First-principles data

1. amorphous InGaZnO_x (In/Ga/Zn molar ratio 3/1/1), O atom (bonded to 3 In and 1 Ga at 1.86 to 2.57 Å), defect-free, quenched sample 4: r2SCAN with semicore states (remark: such values missed their lab check; a learned potential made the glass) quadrupole coupling C_Q of ¹⁷O 2.95 MHz
2. amorphous InGaZnO4 of low density (5.53 g/cm³), O atom (bonded to 2 In and 1 Ga; 2.64 Å from the defect) at interstitial H (charge -1; as a hydroxyl; nearest metals Ga at 2.4 Å, In at 2.6 Å, In at 2.7 Å, Ga at 2.7 Å and Ga at 2.9 Å): HSE06 on r2SCAN geometries (remark: such values missed their lab check; a learned potential made the glass; metals trap two of the electrons, and in HSE06 such forms are almost never as stable as charge +1) quadrupole coupling C_Q of ¹⁷O 4.05 MHz
3. amorphous InGaZnO_x (In/Ga/Zn molar ratio 5/1/6), O atom (bonded to 4 In; 3.18 Å from the defect) at an O vacancy (charge 0; the missing O was bonded to 2 In and 2 Zn; nearest metals In at 1.4 Å, Zn at 2.2 Å, Zn at 2.6 Å, Zn at 2.6 Å and In at 2.7 Å): LAK on r2SCAN geometries (remark: such values missed their lab check; a learned potential made the glass) quadrupole coupling C_Q of ¹⁷O 3.73 MHz
4. amorphous In-Ga-Zn oxide (In:Ga:Zn = 2:2:1), O atom (bonded to 3 In at 2.04 to 2.07 Å), defect-free, quenched sample 6: LAK on r2SCAN geometries (remark: such values missed their lab check; a learned potential made the glass) quadrupole coupling C_Q of ¹⁷O 3.93 MHz
5. amorphous InGaZnO_x (In/Ga/Zn molar ratio 5/1/3), O atom (bonded to 3 In and 1 Ga; 3.47 Å from the defect) at interstitial H (charge +1; as a hydroxyl; nearest metals Zn at 2.3 Å, In at 2.6 Å, In at 2.7 Å, In at 2.8 Å and In at 2.9 Å): HSE06 on r2SCAN geometries (remark: such values missed their lab check; a learned potential made the glass; the sign means little, as η is near 1) quadrupole coupling C_Q of ¹⁷O -2.02 MHz
6. amorphous In-Zn-O with In:Zn = 1:1, O atom (neighbours Zn at 2.06 Å (which has 4 O), Zn at 2.07 Å (5 O), In at 2.07 Å (5 O), In at 2.19 Å (5 O); 2.52 Å from the defect) at an O vacancy (charge +2; the missing O was bonded to 3 In and 1 Zn; nearest metals Zn at 2.1 Å, In at 2.4 Å, In at 2.6 Å, In at 2.7 Å and Zn at 2.8 Å): LAK on r2SCAN geometries (remark: such values missed their lab check; a learned potential made the glass) quadrupole coupling C_Q of ¹⁷O 2.15 MHz, field-gradient asymmetry η 0.87
7. amorphous InGaZnO_x (In/Ga/Zn molar ratio 2/1/3), O atom (bonded to 1 In and 3 Zn; 3.33 Å from the defect) at an O vacancy holding one H (charge +1; as H on metal; the missing O was bonded to 1 In and 2 Zn; nearest metals Zn at 2.0 Å, Zn at 2.2 Å, In at 2.5 Å, Zn at 3.0 Å and In at 3.1 Å): LAK on r2SCAN geometries (remark: such values missed their lab check; a learned potential made the glass) quadrupole coupling C_Q of ¹⁷O 1.84 MHz
8. amorphous InGaZnO_x (In/Ga/Zn molar ratio 1/3/2), O atom (bonded to 1 Ga and 2 Zn; 3.32 Å from the defect) at interstitial H (charge -1; as a hydroxyl; nearest metals Zn at 2.4 Å, Zn at 2.5 Å, Zn at 2.8 Å, In at 2.9 Å and Ga at 2.9 Å): HSE06 on r2SCAN geometries (remark: such values missed their lab check; a learned potential made the glass; metals trap two of the electrons, and in HSE06 such forms are almost never as stable as charge +1) quadrupole coupling C_Q of ¹⁷O 3.79 MHz
9. amorphous InGaZnO_x (In/Ga/Zn molar ratio 1/2/1), O atom (bonded to 1 In, 1 Ga and 2 Zn at 1.90 to 2.21 Å), defect-free, quenched sample 4: r2SCAN with semicore states (remark: such values missed their lab check; a learned potential made the glass) quadrupole coupling C_Q of ¹⁷O 2.69 MHz
10. amorphous InGaZnO_x (In/Ga/Zn molar ratio 1/1/4), O atom (bonded to 1 Ga and 2 Zn; to 1 Ga and 3 Zn without the defect; 2.65 Å from the defect) at an O vacancy holding one H (charge -1; as H on metal; the missing O was bonded to 1 In, 1 Ga and 2 Zn; nearest metals Zn at 1.6 Å, In at 1.6 Å, Zn at 2.1 Å, Zn at 2.4 Å and Ga at 2.9 Å): HSE06 on r2SCAN geometries (remark: such values missed their lab check; a learned potential made the glass; it may ionize in a larger cell; metals trap two of the electrons, and in HSE06 such forms are almost never as stable as charge +1) quadrupole coupling C_Q of ¹⁷O -2.81 MHz
11. amorphous Ga2O3 (a-Ga2O3), O atom (bonded to 3 Ga at 1.84 to 1.87 Å), defect-free, quenched sample 3: HSE06 on r2SCAN geometries (remark: such values missed their lab check; a learned potential made the glass) quadrupole coupling C_Q of ¹⁷O 6.01 MHz
12. amorphous InGaZnO_x (In/Ga/Zn molar ratio 2/1/1), O atom (bonded to 1 In and 2 Ga; 3.59 Å from the defect) at an O vacancy holding two H (charge 0; as two H on metals; the missing O was bonded to 1 In, 1 Ga and 1 Zn; nearest metals Zn at 1.5 Å, Ga at 2.0 Å, In at 2.2 Å, Ga at 2.8 Å and Zn at 3.7 Å): LAK on r2SCAN geometries (remark: such values missed their lab check; a learned potential made the glass) quadrupole coupling C_Q of ¹⁷O 5.14 MHz
13. amorphous In-Zn oxide (In:Zn = 5:1), O atom (bonded to 2 In and 1 Zn; 2.72 Å from the defect) at interstitial H (charge -1; as H on metal; nearest metals Zn at 1.6 Å, In at 1.9 Å, In at 2.9 Å, Zn at 3.1 Å and In at 3.5 Å): r2SCAN (remark: such values missed their lab check; a learned potential made the glass; usually not the lowest form at this charge) quadrupole coupling C_Q of ¹⁷O 5.23 MHz, field-gradient asymmetry η 0.85
14. amorphous InGaZnO_x (In/Ga/Zn molar ratio 3/1/2), O atom (bonded to 4 In; 3.11 Å from the defect) at an O vacancy (charge +2; the missing O was bonded to 3 In and 1 Zn; nearest metals In at 2.4 Å, In at 2.5 Å, In at 2.6 Å, Zn at 2.8 Å and In at 3.5 Å): LAK on r2SCAN geometries (remark: such values missed their lab check; a learned potential made the glass) quadrupole coupling C_Q of ¹⁷O 2.51 MHz
15. amorphous In-Zn-O with In:Zn = 1:5, O atom (bonded to 1 In and 3 Zn; 3.60 Å from the defect) at an O vacancy holding one H (charge -1; as H on metal; the missing O was bonded to 1 In and 3 Zn; nearest metals Zn at 1.8 Å, Zn at 2.2 Å, In at 2.3 Å, Zn at 2.5 Å and Zn at 3.1 Å): r2SCAN (remark: such values missed their lab check; a learned potential made the glass; it may ionize in a larger cell; metals trap two of the electrons, and in HSE06 such forms are almost never as stable as charge +1) quadrupole coupling C_Q of ¹⁷O -2.53 MHz, field-gradient asymmetry η 0.26
16. amorphous In-Ga-O with In:Ga = 2:1, O atom (bonded to 2 In and 1 Ga; 3.33 Å from the defect) (the lower in coupling of 2 such) at an O vacancy holding two H (charge +2; as one H on metal and a hydroxyl; the missing O was bonded to 3 In and 1 Ga; nearest metals In at 2.1 Å, Ga at 2.1 Å, In at 2.4 Å, In at 2.6 Å and In at 3.3 Å): HSE06 on r2SCAN geometries (remark: such values missed their lab check; a learned potential made the glass) quadrupole coupling C_Q of ¹⁷O 3.08 MHz